Calculated properties

We ran r²SCAN+rVV10 on wurtzite GaN with La on 16.7% of the cation sites ((0001) film at +1% biaxial strain, one quasi-random Ga40La8N48 cell, single domain) and found that its e33 (clamped-ion) is -0.93 C/m2, its ionic contribution to the piezoelectric coefficient e33 is 1.97 C/m2 and its clamped-ion elastic stiffness C33 is 362 GPa.
We ran r²SCAN+rVV10 on polar Pca2₁ ZrO2 containing Nd on 6.25% of cation sites together with compensating O-site vacancies on 1.56% of O sites (biaxially strained (+2%) (001) film, one Zr30Nd2O63 special quasi-random supercell, monodomain state, direction 1 the long axis and direction 3 the polar axis, with P measured from fluorite) and found that its e33 (clamped-ion) is 0.56 C/m2, its ionic contribution to the piezoelectric coefficient e33 is -2.81 C/m2 and its clamped-ion elastic stiffness C33 is 393 GPa.
When polar Pca2₁ ZrO2 containing Mg on 3.12% of cation sites together with compensating O-site vacancies on 1.56% of O sites (fully relaxed (zero stress), one Zr31MgO63 SQS realization, single ferroelectric domain, Voigt axes 1 ∥ long lattice vector and 3 ∥ P counted from fluorite) is calculated with r²SCAN+rVV10, the e33 (clamped-ion) is 0.62 C/m2, the ionic contribution to the piezoelectric coefficient e33 is -2.09 C/m2 and the clamped-ion elastic stiffness C33 is 418 GPa.
We ran r²SCAN+rVV10 on polar Pca2₁ Hf0.5Zr0.5O2 containing Fe on 6.25% of cation sites together with compensating O-site vacancies on 1.56% of O sites (fully relaxed (zero stress), one Hf15Zr15Fe2O63 SQS realization, single ferroelectric domain, Voigt axes 1 ∥ long lattice vector and 3 ∥ P counted from fluorite) and found that its e33 (clamped-ion) is 0.61 C/m2, its ionic contribution to the piezoelectric coefficient e33 is -2.36 C/m2 and its clamped-ion elastic stiffness C33 is 434 GPa.